Simulation summary

* CuPbSb (P2_13): mBEEF electronic DOS in a window of about ±0.4 eV centered on the Fermi energy 0.508 states/eV per atom
* InAlPSb (Pmm2), at 0.5 GPa: HSE06 hybrid DFT calculated minimum vertical band gap 0.897 eV
* NiAs-type MgTe (P6_3/mmc), -1.5% biaxial strain in the (11-20) plane: AM05 static k value 18.1 [observed: unstrained MgTe (β, wurtzite, P63mc): static permittivity 6.1]
* V2RhSi2 (P4/mbm): optB88-vdW electronic DOS in a window of about ±0.2 eV centered on the Fermi energy 0.844 states/eV per atom
* Na2TiTeO6 (R3): HSE06 hybrid DFT calculated energy band gap 4.43 eV
* Nb3Ni (Pm-3n): SevenNet-l3i5 (machine-learned potential) cell volume per atom 16.7 Å³/atom
* WO3 (Pbcm), +0.75% uniaxial strain along [100]: HSE06 hybrid DFT calculated minimum vertical band gap 2.623 eV [observed: unstrained WO3 (P21/c): smallest direct gap 3.5 eV (direct optical gap, photoelectrochemical)]
* Al3PAsSb (C222), -1% uniaxial strain along [010]: HSE06 hybrid DFT calculated energy band gap 1.57 eV